Calculations on ordered Ba₀.₅Sr₀.₅Te (R-3m) with r2SCAN+rVV10 shifted to the HSE06 gap yield a zero-frequency electronic refractive index of 2.33, an ε_inf of 5.42, a RI at 589 nm of 2.51, a long-wavelength refractive-index anisotropy of 0.005, a birefringence (λ = 589 nm) of 0.010 and an optical absorption edge at 1 μm⁻¹ (direct transitions only) of 2.93 eV.